First-principles data

Crystal  Case  Theory  Remark  Isotropic ²⁷Al hyperfine coupling a [MHz]  Axial ²⁷Al hyperfine coupling b (A∥ = a + 2b) [MHz]
θ-alumina  N(O), charge +2, spin 1/2, on the O site with 3 Al at a mean 1.83 Å, about C1 symmetry, nucleus: Al with 4 O at 1.72 to 1.85 Å, 2.7 Å from the atom with the most spin  DFT-HSE06  the isotropic part lacks core polarization  -4.14  0.98
w-aluminum nitride  N(Al), charge +1, spin 1/2, about Cs symmetry, nucleus: Al with 4 N at 1.86 to 2.11 Å, 3.12 Å from the atom with the most spin  DFT-HSE06  the isotropic part lacks core polarization  23.9  3.18